DFT results

Compound, Space group, Theory, Result
Y3Pd7Au2, R-3m, r2SCAN, closest Pd–Pd contact distance 2.66 Å; distance between the nearest palladium and gold atoms 2.77 Å; distance between the nearest yttrium and palladium atoms 3.04 Å; distance between the nearest yttrium and gold atoms 3.11 Å
CaPd(PO4)2, P-3, r2SCAN, distance between the nearest phosphorus and oxygen atoms 1.51 Å; distance between the nearest palladium and oxygen atoms 1.98 Å; distance between the nearest calcium and oxygen atoms 2.74 Å
Al5NiTi, P4/mmm, r2SCAN, distance between the nearest nickel and aluminum atoms 2.42 Å; closest Al–Al contact distance 2.65 Å; distance between the nearest titanium and aluminum atoms 2.79 Å
Ti2O(PO4)2·H2O, P21, r2SCAN, distance between the nearest hydrogen and oxygen atoms 0.98 Å; distance between the nearest phosphorus and oxygen atoms 1.53 Å; distance between the nearest titanium and oxygen atoms 1.79 Å
TlMg5Sc6, Cmmm, r2SCAN, distance between the nearest scandium and magnesium atoms 3.05 Å; distance between the nearest scandium and thallium atoms 3.10 Å
NpK2RbS4, P2/m, r²SCAN+rVV10, distance between the nearest neptunium and sulfur atoms 2.49 Å; distance between the nearest potassium and sulfur atoms 3.05 Å; distance between the nearest rubidium and sulfur atoms 3.17 Å
AlIrCa2, R3m, r²SCAN+rVV10, distance between the nearest iridium and aluminum atoms 2.43 Å; distance between the nearest calcium and iridium atoms 3.11 Å; distance between the nearest calcium and aluminum atoms 3.12 Å
PaCeSe3, Pnma, r²SCAN+rVV10, distance between the nearest protactinium and selenium atoms 2.92 Å; distance between the nearest cerium and selenium atoms 2.97 Å
CaP2O6, C2/c, r2SCAN, distance between the nearest phosphorus and oxygen atoms 1.48 Å; distance between the nearest calcium and oxygen atoms 2.24 Å
C10H11NO3S, P-1, r²SCAN+rVV10, distance between the nearest carbon and hydrogen atoms 1.08 Å; distance between the nearest carbon and oxygen atoms 1.22 Å; closest C–C contact distance 1.38 Å; distance between the nearest carbon and nitrogen atoms 1.41 Å; distance between the nearest oxygen and sulfur atoms 1.44 Å
PdCd2Rb3F9, P-3m1, r2SCAN, distance between the nearest palladium and fluorine atoms 2.17 Å; distance between the nearest cadmium and fluorine atoms 2.20 Å; distance between the nearest rubidium and fluorine atoms 3.07 Å
C6H16GeI2P2, P-1, r²SCAN+rVV10, distance between the nearest carbon and hydrogen atoms 1.09 Å; distance between the nearest carbon and phosphorus atoms 1.80 Å; distance between the nearest germanium and phosphorus atoms 2.47 Å; distance between the nearest germanium and iodine atoms 2.88 Å; distance between the nearest hydrogen and iodine atoms 2.94 Å
Al3NiHf, Pnma, r2SCAN, distance between the nearest nickel and aluminum atoms 2.31 Å; distance between the nearest hafnium and aluminum atoms 2.88 Å
C6H14ClGdN10O7, P-1, r²SCAN+rVV10, distance between the nearest hydrogen and chlorine atoms 2.14 Å; distance between the nearest gadolinium and oxygen atoms 2.36 Å
BaSn3S6, P21/m, r²SCAN+rVV10, distance between the nearest tin and sulfur atoms 2.48 Å; distance between the nearest barium and sulfur atoms 3.12 Å
InPd5, P-62m, r2SCAN, closest Pd–Pd contact distance 2.78 Å; distance between the nearest palladium and indium atoms 2.80 Å